{"compound": "GaAsP2S6", "space_group": "R3", "method": "vdW-DF-cx", "harmonic mean of the directional hole effective masses [m_0]": 0.889}
{"compound": "YAlN2", "space_group": "P3m1", "method": "DFT (PBE)", "harmonic mean of the directional hole effective masses [m_0]": 2.150}
{"compound": "FeKTe2", "space_group": "C2/c", "method": "r2SCAN meta-GGA", "harmonic mean of the directional hole effective masses [m_0]": 0.765, "maximum local spin moment [μB]": 3.113}
{"compound": "GaSc4N5", "space_group": "R-3m", "method": "DFT (PBEsol)", "remark": "doubtful: the gap is so narrow that the bands may be inverted", "harmonic mean of the directional hole effective masses [m_0]": 0.630}
{"compound": "ZnBe3O4", "space_group": "Amm2", "system": "shear strain of +1.2% between the [001] and [010] directions", "method": "DFT (PBEsol)", "harmonic mean of the directional hole effective masses [m_0]": 1.323, "strain energy per atom [meV per atom]": 0.197, "shear stress [GPa]": 0.609}
{"compound": "Bi2O3 (bismuth sesquioxide)", "space_group": "R-3c", "method": "DFT (PBE)", "harmonic mean of the directional hole effective masses [m_0]": 1.317}
{"compound": "ZnAu2O4", "space_group": "I4_1/amd", "method": "DFT (PBEsol)", "harmonic mean of the directional hole effective masses [m_0]": 1.736, "G_H [GPa]": 26.34, "Hill-averaged Young's modulus [GPa]": 71.15, "second-order elastic constant C11 [GPa]": 233.2, "second-order elastic constant C12 [GPa]": 110.1}
{"compound": "BiRb6As", "space_group": "P4/mmm", "system": "pressure: 6 GPa", "method": "PBE+D3", "remark": "doubtful", "harmonic mean of the directional hole effective masses [m_0]": 0.739}
{"compound": "TiSi3O8", "space_group": "P3m1", "system": "under biaxial strain of +4.5% in the (10-10) plane, other dimensions fixed", "method": "GLLB-SC", "harmonic mean of the directional hole effective masses [m_0]": 1.819}
{"compound": "Al2YLaO6", "space_group": "I-42m", "system": "biaxial ε_∥ = +2.4%, (001) plane", "method": "DFT (PBE)", "remark": "doubtful", "harmonic mean of the directional hole effective masses [m_0]": 2.216}
{"compound": "HfSi6C7", "space_group": "R3m", "method": "DFT (PBEsol)", "remark": "doubtful", "harmonic mean of the directional hole effective masses [m_0]": 0.899}
{"compound": "InScN2", "space_group": "C2/m", "method": "DFT (PBE)", "remark": "doubtful", "harmonic mean of the directional hole effective masses [m_0]": 0.604}
{"compound": "α-caesium antimony chloride", "space_group": "P321", "method": "GLLB-SC", "harmonic mean of the directional hole effective masses [m_0]": 1.003}
{"compound": "Mg3Zn5O8", "space_group": "P3m1", "system": "+1% uniaxial strain along [1-100]", "method": "DFT (PBEsol)", "harmonic mean of the directional hole effective masses [m_0]": 0.766, "strain energy per atom [meV per atom]": 0.421, "uniaxial stress (tension positive) [GPa]": 1.198}
{"compound": "TiSiO4 (titanium orthosilicate)", "space_group": "P2", "system": "biaxial ε_∥ = +2%, (010) plane", "method": "DFT (PBE)", "remark": "doubtful", "harmonic mean of the directional hole effective masses [m_0]": 2.101}
{"compound": "GaSc2Y3N6", "space_group": "P3m1", "method": "PW91", "harmonic mean of the directional hole effective masses [m_0]": 0.526}
{"compound": "HgCd4S5", "space_group": "I-4m2", "system": "shear strain of +3% between the [100] and [001] directions", "method": "DFT (PBE)", "harmonic mean of the directional hole effective masses [m_0]": 0.258, "strain energy per atom [meV per atom]": 1.875, "shear stress [GPa]": 0.759}
{"compound": "Sn2PbBaO6", "space_group": "P4/mmm", "method": "DFT (PBEsol)", "remark": "doubtful", "harmonic mean of the directional hole effective masses [m_0]": 1.401}
{"compound": "GeSi5N8", "space_group": "Pm", "method": "GFN1-xTB (tight binding)", "harmonic mean of the directional hole effective masses [m_0]": 1.834}
{"compound": "CuNa2P", "space_group": "Cmcm", "system": "+2.4% [100] uniaxial strain", "method": "DFT (PBEsol)", "harmonic mean of the directional hole effective masses [m_0]": 0.577, "strain energy per atom [meV per atom]": 2.359, "uniaxial stress (tension positive) [GPa]": 1.662}
{"compound": "SrGeTeS6", "space_group": "P-31c", "method": "DFT (PBE)", "remark": "doubtful: the gap is so narrow that the bands may be inverted", "harmonic mean of the directional hole effective masses [m_0]": 1.562}
{"compound": "HgPbSe2", "system": "ultrathin sheet, biaxial strain ε_∥ = -0.75%", "method": "GLLB-SC", "harmonic mean of the directional hole effective masses [m_0]": 0.135}
{"compound": "SnHfS3Se", "space_group": "P3m1", "system": "+2.4% [1-100] uniaxial strain", "method": "DFT (PBE)", "harmonic mean of the directional hole effective masses [m_0]": 0.331}
{"compound": "HfCeO4", "space_group": "C2/c", "method": "DFT (PBEsol)", "harmonic mean of the directional hole effective masses [m_0]": 1.829}
{"compound": "TaAlCl8", "space_group": "P2", "method": "PBE+D3(BJ)", "remark": "doubtful", "harmonic mean of the directional hole effective masses [m_0]": 5.103}
{"compound": "Mg2CdHg2S5", "space_group": "I-4m2", "method": "DFT-LDA", "harmonic mean of the directional hole effective masses [m_0]": 0.330}
{"compound": "Au2ZnSiS4", "space_group": "I-42m", "system": "at 6 GPa", "method": "r2SCAN meta-GGA", "harmonic mean of the directional hole effective masses [m_0]": 0.366}
{"compound": "GeSiO4", "space_group": "Fmmm", "system": "pressure: 12 GPa", "method": "r2SCAN meta-GGA", "remark": "doubtful", "harmonic mean of the directional hole effective masses [m_0]": 1.920}
{"compound": "GaInHgTe4", "space_group": "I-4", "method": "r2SCAN meta-GGA", "harmonic mean of the directional hole effective masses [m_0]": 0.215, "G_H [GPa]": 14.76, "Hill-averaged Young's modulus [GPa]": 37.54, "second-order elastic constant C11 [GPa]": 39.83, "second-order elastic constant C12 [GPa]": 16.57}
{"compound": "MoHfO5", "space_group": "Pm", "system": "biaxial ε_∥ = -1.5%, (001) plane", "method": "DFT (PBE)", "harmonic mean of the directional hole effective masses [m_0]": 1.988, "strain energy per atom [meV per atom]": 4.607, "average in-plane stress (tensile positive) [GPa]": -3.525}
{"compound": "SnZn2GeN4", "space_group": "Pc", "system": "-0.75% [001] uniaxial strain", "method": "DFT (PBE)", "remark": "doubtful: the differences between the cells may be largely numerical noise or rounding", "harmonic mean of the directional hole effective masses [m_0]": 0.274}
{"compound": "BaSnTi2O6", "space_group": "Amm2", "method": "WC", "harmonic mean of the directional hole effective masses [m_0]": 0.998, "G_H [GPa]": 60.13, "Hill-averaged Young's modulus [GPa]": 148.6, "Poisson's ratio (Voigt–Reuss–Hill average)": 0.236, "longitudinal sound speed in the polycrystalline material [km s⁻¹]": 5.478}